Simulation summary

La2Ni3Al5 (Ibam, No. 72) by r2SCAN → average QTAIM atomic volume of La 21.8 Å³, average QTAIM atomic volume of Ni 23.1 Å³, average QTAIM atomic volume of Al 13.7 Å³
AgAs2O6 (C2/m, No. 12) by r2SCAN → net spin moment 0.00 μB/atom
ordered Hf0.5Zr0.5Au3 (C2/m, No. 12) by r2SCAN → mean Bader charge on hafnium atoms 1.95 e, mean Bader charge on zirconium atoms 1.87 e, mean Bader charge on gold atoms -0.64 e
Ta3C2 (R-3m, No. 166) by r2SCAN → CIELAB lightness 78, CIELAB a* 1, b* 3, C* 4
Cs3CdMn2Cl9 (P-3m1, No. 164) by HSE06 → computed Eg (direct) 4.14 eV
KVO2(IO3)2 (P21/c) by r2SCAN shifted to the HSE06 gap → RI (589 nm, ⊥ bc plane) 2.00, refractive index for 589 nm light polarised parallel to the b-axis 2.00, index of refraction for c-polarized light (589 nm) 2.07
La2RuCu3Ga4 (P-4m2, No. 115) by r2SCAN → orbital-resolved DOS at EF for La 5d (eV⁻¹ per La atom) 0.79, orbital-resolved DOS at EF for La 4f (eV⁻¹ per La atom) 0.073, orbital-resolved DOS at EF for Ru 4d (eV⁻¹ per Ru atom) 0.81, orbital-resolved DOS at EF for Cu 3d (eV⁻¹ per Cu atom) 0.12, orbital-resolved DOS at EF for Ga 4s (eV⁻¹ per Ga atom) 0.041, orbital-resolved DOS at EF for Ga 4p (eV⁻¹ per Ga atom) 0.41
MnTeSe (F-43m) by r2SCAN → manganese 3d occupation number per atom 5.4, EF-referenced center of mass of the occupied Mn 3d partial DOS -3.61 eV, tellurium 5s occupation number per atom 1.9, EF-referenced center of mass of the occupied Te 5s partial DOS -11.52 eV, tellurium 5p occupation number per atom 4.3, EF-referenced center of mass of the occupied Te 5p partial DOS -3.14 eV